Simulation summary

The 6 O atoms (those within 4 Å of the defect) at interstitial H (charge -1; as H on metal; nearest metals Ga at 1.5 Å, Ga at 3.2 Å and In at 4.0 Å) in amorphous InGaZnO4 with a low mass density of 4.75 g cm⁻³ was studied in DFT (r2SCAN) (remark: not checked against measurements; a learned potential made the glass; usually not the lowest form at this charge; without the cell's charged background, about 0.2 eV higher per unit of positive charge), where its mean O 1s binding energy shift in the initial-state approximation, relative to the same atoms without the defect equals 0.15 eV.
The 13 O atoms (those within 4 Å of the defect) at an O vacancy holding one H (charge +1; as H on metal; the missing O was bonded to 2 In and 2 Zn; nearest metals Zn at 1.8 Å, Zn at 2.3 Å, In at 2.5 Å, In at 2.6 Å and Zn at 2.8 Å) in amorphous In-Zn-O with In:Zn = 1:3 was studied in DFT (r2SCAN) (remark: not checked against measurements; a learned potential made the glass; without the cell's charged background, about 0.2 eV higher per unit of positive charge), where its mean O 1s binding energy shift in the initial-state approximation, relative to the same atoms without the defect equals 0.04 eV.